{"compound": "Li2MgZnF6 (lithium magnesium zinc fluoride)", "space_group": "R3, No. 146", "method": "DFT-HSE06", "calculated band gap [eV]": 8.37}
{"compound": "Ba6S5 (barium sulfide)", "space_group": "C2/m, No. 12", "method": "DFT-HSE06", "calculated band gap [eV]": 0.00}
{"compound": "Ba2CaPo3", "space_group": "P-3m1", "method": "r2SCAN+rVV10", "calculated band gap [eV]": 1.63}
{"compound": "Yb(CH3ON)2(HCO2)3", "space_group": "C2, No. 5", "method": "DFT-HSE06", "calculated band gap [eV]": 4.45}
{"compound": "diindium tritelluride (In2Te3)", "space_group": "Imm2, No. 44", "experiment": "In2Te3 (α, F-43m): band gap 1.2 eV (0 K)", "method": "GW (G₀W₀@r2SCAN)", "calculated band gap [eV]": 1.13}
{"compound": "Sc4Sb2AsP", "space_group": "P2/m, No. 10", "method": "DFT-HSE06", "calculated band gap [eV]": 0.00}
{"compound": "CsPbVBr6 (cesium lead vanadium bromide)", "space_group": "C2, No. 5", "method": "r2SCAN+U+rVV10", "calculated band gap [eV]": 1.12}
{"compound": "Na6OsO6 (sodium osmium oxide)", "space_group": "R-3, No. 148", "method": "DFT-HSE06", "calculated band gap [eV]": 1.48}